Calculated properties

When GdCoC₂ [Amm2, #38] is calculated with r²SCAN, the elastic constant (C11) is 226 GPa, the elastic constant (C12) is 83.2 GPa, the elastic constant (C13) is 100 GPa, the elastic constant (C22) is 385 GPa, the elastic constant (C23) is 163 GPa and the elastic constant (C33) is 321 GPa.

We ran r2SCAN+rVV10 on Ba₅P₂OSe [Cmc2₁, #36] and found that its elastic constant (C44) is 11.3 GPa, its elastic constant (C55) is 23.6 GPa and its elastic constant (C66) is 17.0 GPa.

When Pr₂BC [C2/m, #12] is calculated with r2SCAN+rVV10, the elastic constant (C11) is 60.2 GPa, the elastic constant (C12) is 24.8 GPa, the elastic constant (C13) is 22.9 GPa, the elastic constant (C22) is 99.7 GPa, the elastic constant (C23) is 26.3 GPa and the elastic constant (C33) is 168 GPa.

When HfSbS₄ [C2/m, #12] is calculated with r2SCAN+rVV10, the elastic constant (C46) is -15.1 GPa.

When Au3In2Bi2 [C2/m] is calculated with r2SCAN+rVV10, the elastic constant (C44) is 22.8 GPa, the elastic constant (C55) is 8.5 GPa, the elastic constant (C66) is 24.6 GPa, the elastic constant (C15) is 7.4 GPa, the elastic constant (C25) is -4.4 GPa and the elastic constant (C35) is 3.8 GPa.

When Ag₂CdSnS₄ [Pmn2₁, #31] is calculated with r2SCAN+rVV10, the elastic constant (C11) is 76.3 GPa, the elastic constant (C12) is 47.9 GPa, the elastic constant (C13) is 43.6 GPa, the elastic constant (C22) is 75.5 GPa, the elastic constant (C23) is 50.5 GPa and the elastic constant (C33) is 95.1 GPa.

When NdAgAs2 [Pnma] is calculated with r²SCAN, the elastic constant (C44) is 63.4 GPa, the elastic constant (C55) is 43.8 GPa and the elastic constant (C66) is 43.9 GPa.

We ran r²SCAN on CaMg3Rh4 [P4/mmm] and found that its elastic constant (C11) is 185 GPa, its elastic constant (C12) is 60.4 GPa, its elastic constant (C13) is 79.7 GPa, its elastic constant (C33) is 167 GPa, its elastic constant (C44) is 60.9 GPa and its elastic constant (C66) is 42.9 GPa.

When C₇H₄Ag₂O₆S [P-1, #2] is calculated with r2SCAN+rVV10, the elastic constant (C24) is 0.1 GPa, the elastic constant (C25) is -2.2 GPa, the elastic constant (C26) is 3.2 GPa, the elastic constant (C34) is -6.3 GPa, the elastic constant (C35) is -16.6 GPa and the elastic constant (C36) is 5.1 GPa.

We ran r2SCAN+rVV10 on Rb₃TlO₂ [Pmmn, #59] and found that its elastic constant (C11) is 30.6 GPa, its elastic constant (C12) is 13.3 GPa, its elastic constant (C13) is 10.4 GPa, its elastic constant (C22) is 44.8 GPa, its elastic constant (C23) is 12.6 GPa and its elastic constant (C33) is 24.6 GPa.

When NaC₁₀NF₁₄ [P-1, #2] is calculated with r2SCAN+rVV10, the elastic constant (C24) is -2.5 GPa, the elastic constant (C25) is 0.0 GPa, the elastic constant (C26) is -2.5 GPa, the elastic constant (C34) is 0.2 GPa, the elastic constant (C35) is -3.5 GPa and the elastic constant (C36) is -3.7 GPa.

When LaTiIr₂Ga [I-4m2, #119] is calculated with r²SCAN, the elastic constant (C11) is 161 GPa, the elastic constant (C12) is 129 GPa, the elastic constant (C13) is 129 GPa, the elastic constant (C33) is 201 GPa, the elastic constant (C44) is 12.4 GPa and the elastic constant (C66) is 36.6 GPa.